{"compound": "SrAg2Y", "space_group": "Fm-3m", "system": "on the lattice of SrMg2Y", "method": "HSE", "calculated band gap [eV]": 0.0}
{"compound": "monoclinic Ga2In2SeS2Te", "space_group": "Cm, #8", "method": "HSE06+D3(BJ)", "calculated band gap [eV]": 1.4}
{"compound": "tetragonal AgCu2Pd", "space_group": "P4/mmm, #123", "method": "HSE", "calculated band gap [eV]": 0.0}
{"compound": "Ni2GeO6", "space_group": "C2/m", "method": "ωB97X", "calculated band gap [eV]": 7.6}
{"compound": "tetragonal Ca2NaPO", "space_group": "P4/mmm, #123", "method": "GGA-PBEsol", "calculated band gap [eV]": 0.9}
{"compound": "tetragonal PtCu2Nb", "space_group": "P4/mmm, #123", "method": "r²SCAN", "calculated band gap [eV]": 0.0}
{"compound": "monoclinic Be2KCsBr6", "space_group": "Cm, #8", "system": "biaxial ε∥ = -0.75%, (100) plane", "method": "MN12-SX", "calculated band gap [eV]": 4.7}
{"compound": "Al3BP3Sb", "space_group": "Pmm2", "system": "on the lattice of Al3BP3As", "method": "HSE", "calculated band gap [eV]": 0.0}
{"compound": "tetragonal AlGaNAs", "space_group": "P-4m2, #115", "method": "HSE", "calculated band gap [eV]": 0.0}
{"compound": "tetragonal ZnRb2GeSe4", "space_group": "I-42m, #121", "system": "biaxial ε∥ = -2%, (100) plane", "method": "HSE", "calculated band gap [eV]": 2.7}
{"compound": "Y3AgAu2Cu3In3", "space_group": "Imm2", "method": "HSE", "calculated band gap [eV]": 0.0}
{"compound": "trigonal Ga4NP2Sb", "space_group": "P3m1, #156", "system": "-2% axial strain in the [1-100] direction", "method": "HSE", "calculated band gap [eV]": 0.0}
{"compound": "monoclinic I2Br", "space_group": "C2, #5", "system": "+2% axial strain in the [010] direction", "method": "vdW-DF-C09", "calculated band gap [eV]": 0.8}
{"compound": "AgAlCl3Br", "space_group": "P1", "method": "HSE", "calculated band gap [eV]": 4.9}
{"compound": "MgBiSe2Br", "space_group": "C2/m", "method": "M06-SX", "calculated band gap [eV]": 2.8}
{"compound": "rhombohedral Sr2SI2", "space_group": "R-3m, #166", "method": "B1WC", "calculated band gap [eV]": 4.0}
{"compound": "SrTeO4", "space_group": "P2/c", "method": "DD-r2SCANH", "calculated band gap [eV]": 5.0}
{"compound": "tetragonal Au2RbCsH6", "space_group": "I-4m2, #119", "method": "r²SCAN", "calculated band gap [eV]": 3.0}
{"compound": "Pd2HfGe2", "space_group": "I4/mmm", "method": "HSE12s", "calculated band gap [eV]": 0.0}
{"compound": "C4N6", "space_group": "Cmce", "system": "at 6 GPa", "method": "GLLB-SC", "calculated band gap [eV]": 2.4}
{"compound": "cubic YbCsCl3", "system": "+2.4% axial strain along [110] at fixed cross-section", "method": "r2SCANh", "calculated band gap [eV]": 2.2}
{"compound": "hexagonal PtPdGe", "space_group": "P6_3mc, #186", "method": "HISS", "calculated band gap [eV]": 0.0}
{"compound": "orthorhombic SnGe2SiO8", "space_group": "Cmmm, #65", "method": "evGW@r2SCAN", "calculated band gap [eV]": 4.9}
{"compound": "orthorhombic Hg2Cd3S4Te", "space_group": "Imm2, #44", "system": "2 GPa", "method": "r²SCAN", "calculated band gap [eV]": 0.3}